Calculated properties

| Crystal | Space group | Functional | Remark | Result |
|---|---|---|---|---|
| NiPd2VGe2 | P-4m2 | PBEsol | doubtful: the cell is unstable against strain in DFT | stiffness matrix element C11 150.8 GPa; stiffness matrix element C12 180.3 GPa; stiffness matrix element C13 150.1 GPa; stiffness matrix element C33 239.3 GPa; stiffness matrix element C44 18.17 GPa |
| NiCoTa | I4mm | EAM (force field) | doubtful: it relaxed to a cell whose proportions differ from the given one's by over 8% | stiffness matrix element C11 133.3 GPa; stiffness matrix element C12 167.3 GPa; stiffness matrix element C13 131.7 GPa; stiffness matrix element C33 176.9 GPa; stiffness matrix element C44 75.52 GPa |
| Fe4ZrGe2 | P42/mnm | MACE-MPA-0 (machine-learned potential) | - | stiffness matrix element C11 168.9 GPa; stiffness matrix element C12 197.3 GPa; stiffness matrix element C13 126.2 GPa; stiffness matrix element C33 204.3 GPa; stiffness matrix element C44 66.31 GPa; highest phonon frequency at q = 0 for the cell used in the calculation 264.7 cm⁻¹ |
| ordered BaIn2.5Al0.5Ga | P-4m2 | PET-OMAD-S (machine-learned potential) | - | stiffness matrix element C11 56.93 GPa; stiffness matrix element C12 33.41 GPa; stiffness matrix element C13 33.36 GPa; stiffness matrix element C33 69.14 GPa; stiffness matrix element C44 -9.90 GPa; highest phonon frequency at q = 0 for the cell used in the calculation 205.9 cm⁻¹ |
| HfNbIn | I4mm | PBEsol | doubtful: the cell is unstable against strain in DFT | stiffness matrix element C11 120.4 GPa; stiffness matrix element C12 187.9 GPa; stiffness matrix element C13 100.6 GPa; stiffness matrix element C33 173.1 GPa; stiffness matrix element C44 89.72 GPa |
| Sr2RuCoSi2 | P-4m2 | PET-OMat-S (machine-learned potential) | - | stiffness matrix element C11 120.2 GPa; stiffness matrix element C12 26.64 GPa; stiffness matrix element C13 -12.86 GPa; stiffness matrix element C33 -58.85 GPa; stiffness matrix element C44 -120.9 GPa |
| WMgO4 | I41/a | r2SCAN | doubtful: the cell is unstable against strain in DFT | stiffness matrix element C11 159.2 GPa; stiffness matrix element C12 115.7 GPa; stiffness matrix element C13 82.14 GPa; stiffness matrix element C33 121.0 GPa; stiffness matrix element C44 5.21 GPa |
| Ni3Pt | R-3m | PBEsol | doubtful: a label or description may not fit the structure that was computed | stiffness matrix element C11 403.4 GPa; stiffness matrix element C12 169.1 GPa; stiffness matrix element C13 142.6 GPa; stiffness matrix element C33 428.3 GPa; stiffness matrix element C44 90.53 GPa |
| Al3CuTi4 | R3m | PET-OMAD-S (machine-learned potential) | - | stiffness matrix element C11 143.4 GPa; stiffness matrix element C12 88.27 GPa; stiffness matrix element C13 67.28 GPa; stiffness matrix element C33 215.3 GPa; stiffness matrix element C44 23.33 GPa |
| Al3NbTi2 | P-3m1 | SevenNet-l3i5 (machine-learned potential) | - | stiffness matrix element C11 166.2 GPa; stiffness matrix element C12 117.2 GPa; stiffness matrix element C13 64.11 GPa; stiffness matrix element C33 235.0 GPa; stiffness matrix element C44 10.08 GPa |
| PtPdGe | P4/nmm | PET-OMAD-S (machine-learned potential) | - | stiffness matrix element C11 204.6 GPa; stiffness matrix element C12 168.5 GPa; stiffness matrix element C13 141.2 GPa; stiffness matrix element C33 298.2 GPa; stiffness matrix element C44 -17.19 GPa |
| Au8Ge | I4/mmm | PET-OMat-S (machine-learned potential) | - | stiffness matrix element C11 138.3 GPa; stiffness matrix element C12 104.0 GPa; stiffness matrix element C13 114.3 GPa; stiffness matrix element C33 122.4 GPa; stiffness matrix element C44 3.73 GPa |